Simulation summary

| compound | space group | system | functional | remark | surface energy γ [J/m^2] |
|---|---|---|---|---|---|
| LaRh<sub>3</sub>B<sub>2</sub> | P6/mmm, No. 191 | (10-10) face | r²SCAN+rVV10 | - | 2.31 |
| BaAu2 | P6/mmm | (20-21) surface | DFT (r2SCAN) | - | 0.65 |
| PtGeAs | Pbca, No. 61 | (010) face | r²SCAN+rVV10 | - | 1.51 |
| ZnGa<sub>8</sub>As<sub>9</sub> | I-4m2, No. 119 | (100) face | DFT (r2SCAN) | - | 0.73 |
| Al<sub>3</sub>IrO<sub>6</sub> | R3, No. 146 | (01-12) face | DFT (r2SCAN) | - | 1.88 |
| ThNF | P4/nmm, No. 129 | (103) face | r²SCAN+D4 | perhaps lowered by a distortion | 0.87 |
| CsSr<sub>4</sub>Ge<sub>5</sub> | Cmcm, No. 63 | (010) face | DFT-PBE | - | 0.03 |
| YbNi<sub>2</sub>B<sub>2</sub>C | I4/mmm, No. 139 | (110) face, spin-unpolarized | DFT (r2SCAN) | - | 1.92 |
| CaSn<sub>3</sub> | Pm-3m, No. 221 | (111) face | r²SCAN+rVV10 | - | 0.64 |
| Er<sub>4</sub>Pt<sub>3</sub> | R-3m, No. 166 | (01-15) face | DFT (r2SCAN) | - | 1.12 |
| CsCl-type LaTe | - | (221) face | DFT-PBE | - | 0.64 |
| WOSe<sub>3</sub> | C2/c, No. 15 | (021) face | r²SCAN+rVV10 | may be polar | 0.25 |
| KLa<sub>2</sub>H<sub>2</sub>S<sub>2</sub> | R-3m, No. 166 | (0001) face | DFT (r2SCAN) | - | 0.53 |
| ZrAu5Al2 | P4/mmm | (210) surface | DFT (r2SCAN) | - | 1.05 |
| CsIr<sub>2</sub>Ge<sub>2</sub> | I4/mmm, No. 139 | (001) face | DFT (r2SCAN) | - | 0.33 |
| PbLa<sub>2</sub>F<sub>2</sub> | P-3m1, No. 164 | (01-13) face | DFT (r2SCAN) | - | 0.60 |